At the HISS level, oxygen vacancy near the a-HfO$_2$/a-Al$_2$O$_3$ interface (4.1 Å from interface 1 on the amorphous HfO$_2$ side, bonded to 3 Hf atoms, E$_F$ at the valence-band top of amorphous HfO$_2$, relative to molecular O$_2$) (remark: one site in one model; not converged with the cell's size; a lower structure may be missing; not checked against measurements) shows a defect formation energy in charge state +2 of -0.75 eV.

According to r2SCAN, gold at an interstitial site in hafnon (HfSiO$_4$) has a Bader charge of the Au atom in charge state +3 of 1.08 e, a Bader charge of the Au atom in charge state +2 of 0.71 e, a Bader charge of the Au atom in charge state +1 of 0.31 e and a Bader charge of the Au atom in charge state -1 of -0.61 e.

According to ωB97M-V//ωB97X-D3(BJ), gaseous MnCp(C2Me2)(CO) (name: (2-butyne)(carbonyl)(cyclopentadienyl)manganese) (remark: not checked against measurements; a ground state's spin is unsure) has a vertical IP of 6.41 eV and an adiabatic ionisation energy of 6.22 eV.

According to HSE06 on r²SCAN geometries, an H atom (neighbours Zn at 1.70 Å (which has 3 O), Ga at 1.72 Å (4 O); nearest O at 2.50 and 2.55 Å) at interstitial H (charge -1; as H on metal; nearest metals Zn at 1.7 Å, Ga at 1.7 Å, Ga at 2.7 Å, Zn at 2.8 Å and Zn at 3.1 Å) in amorphous Ga-Zn-O with Ga:Zn = 1:2 (remark: such values missed their lab check, which had only other elements; a learned potential made the glass; usually not the lowest form at this charge) has an electric quadrupole coupling constant C_Q of the ²H nucleus of 0.068 MHz and an electric field gradient asymmetry parameter of 0.26.

According to r²SCAN+rVV10, one F atom on free-standing graphene with a six-atom hole (one ring) whose 6 rim atoms each carry one F (landing-site geometry) has a max. harmonic vib. freq. of the guest (frozen host) of 634 cm-1, a 2nd highest harmonic wavenumber of the guest with the sheet frozen of 316 cm-1 and a harmonic vib. freq. of the guest (3rd highest, fixed host) of 309 cm-1.

At the HSE06 level, substitutional zinc on the aluminum site complexed with hydrogen at an interstitial site in corundum (Al$_2$O$_3$) (charge -1, spin 1/2, about C3 symmetry, nucleus: Al with 6 O at 1.88 to 1.97 Å and 1 H at 1.95 Å, 1.95 Å from the atom with the most spin) (remark: this charge is never the stable one; the isotropic part lacks core polarization) shows a ²⁷Al Fermi contact coupling A$_{iso}$ of -25.8 MHz and a ²⁷Al anisotropic hyperfine constant b (A∥ = a + 2b) of 2.50 MHz.

At the HSE06 level, O_i in the interfacial region of SiO$_2$ on Si(110) (3.2 Å into the amorphous SiO2 from interface 1, bonded to 2 Si at charge 0, bonded to 1 H + 1 Si at charge -2) (remark: one site in one model; one charge is only metastable; its rebonding leaves an atom further out short of a bond; the defect moves or rebonds away from this site; not converged with the cell's size; this method missed its lab check) shows a -1/-2 CTL referenced to the VBM of amorphous SiO$_2$ of 4.78 eV and an E$_C$ − E$_t$ (-1/-2, a-SiO$_2$) of 2.69 eV.

According to LAK with a full core hole on r²SCAN geometries, an O atom (neighbours Ga at 1.89 Å (which has 4 O), Ga at 1.93 Å (4 O), In at 2.17 Å (5 O), In at 2.56 Å (5 O); 1.69 Å from the defect) at an O vacancy (charge +2; the missing O was bonded to 3 In and 1 Ga; nearest metals In at 2.1 Å, Ga at 2.1 Å, In at 2.4 Å, In at 2.7 Å and Ga at 3.1 Å) in amorphous In-Ga-O with In:Ga = 2:1 (1 eV broadening applied, energy calibrant: measured ZnO peak) (remark: not checked against measurements; a learned potential made the glass) has an oxygen K-edge photoabsorption cross section at peak 1 of 3 of 1.51 Mb, an O K-edge absorption cross section at the 2nd of 3 peaks of 0.86 Mb and an O K-edge XANES peak cross-section (peak 3 of 3) of 0.50 Mb.

According to RPBE//rev-vdW-DF2, the reaction Si2H6* → SiH3SiH2* + H* on Co/Si-terminated CoSi(100) precovered with 1.9 (Cp) per nm² (1.56 nm² cell) (remark: it may split as it lands) has an intrinsic activation energy of the surface step, from the adsorbed reactant of 0.23 eV.

At the BEEF-vdW on rev-vdW-DF2 geometries level, an ordered monolayer of the amine C8H19N (R-NH2 → RNH2*, R = octyl) on bare ZrN(100) (4.77 molecules per nm², 1 per cell) (remark: this kind of calculation missed its lab check; such changes were mostly too negative; its size may be too small, as electrons can leak through the layer) shows a work function difference (coated minus uncoated) of -0.70 eV.

According to rev-vdW-DF2, the band of the rock of CH3 bonded to N (the 2nd highest in wavenumber of 4 such; one mode per cell) at the reacting site before the step NMe2* → NMe* + CH3* (earlier: NMe2 is adsorbed alone) on adsorbate-free Mo(110) (1.1 nm² surface cell) (remark: such values missed their lab check in r2SCAN+rVV10) has a harmonic frequency ω of 1089 cm-1.

At the rev-vdW-DF2//r²SCAN+rVV10 level, the removal of one surface atom as SiF4(g) on Si(111)-(2×2) with adatoms and rest atoms and 3.9 HF nm⁻² adsorbed on the initially clean surface (1.53 nm² supercell) (remark: not checked against measurements; a rebuilt layer, which a real surface needn't reach; an upper bound) shows a minimum removal energy over the sites sampled, any ligands coming from the surface of 2.13 eV.

At the HSE06 on r²SCAN geometries level, an O atom (bonded to 2 In, 1 Ga and 1 Zn; 3.03 Å from the defect) at an O vacancy (charge +2; the missing O was bonded to 2 Ga and 1 Zn; nearest metals Zn at 2.1 Å, Ga at 2.4 Å, Zn at 2.9 Å, Ga at 2.9 Å and In at 3.1 Å) in amorphous InGaZnO4 (remark: such values missed their lab check; a learned potential made the glass) shows a C_Q (e²qQ/h) of ¹⁷O of -2.92 MHz.

According to PBEsol on HSE06 geometries, substitutional lithium on the zirconium site in m-ZrO$_2$ (charge -2, spin 1/2, about C1 symmetry, nucleus: O with 2 Zr at 2.17 to 2.23 Å and 1 Li at 2.18 Å, with the most spin) (remark: this charge is never the stable one) has an isotropic hyperfine interaction with the oxygen-17 nucleus of -21.6 MHz, a ¹⁷O dipolar hyperfine coupling T (A∥ = a$_{iso}$ + 2T) of -97.8 MHz, a ¹⁷O C$_Q$ of -11.3 MHz and a spin density integrated over the atom's Voronoi cell of 0.681 electrons.

According to ωB97M-V/SMD//B3LYP-D4, H$_2$O$_2$ oxidation of the Si–H bond of the Si model cluster Si(SiH$_3$)$_3$–H in water (etchant 1 mol dm⁻³, 1 additional explicit solvent water, stepwise oxidation) (remark: this method missed its lab check) has a reactant complex (RC) electronic energy relative to infinitely separated reactants of -18.7 kJ mol⁻¹, a relative electronic energy of TS1 (Si–O bond forming, separated reactants = 0) of 92.4 kJ mol⁻¹, an electronic energy of INT (adduct) relative to infinitely separated reactants of 89.0 kJ mol⁻¹, a second-TS electronic energy referenced to the separated reactants, H-O forms, Si-H breaks and O-O breaks of 111.5 kJ mol⁻¹ and an E$_{el}$(product complex) − E$_{el}$(separated reactants) of -431.9 kJ mol⁻¹.

At the r²SCAN+rVV10//rev-vdW-DF2 level, the reaction cyclo[CH2CH2CH2CHCH]* → cyclo[CH2CH2CHCHCH]* + H* on Al-terminated NiAl(100) (remark: not checked against measurements) shows a reaction energy with each species adsorbed separately of -0.37 eV.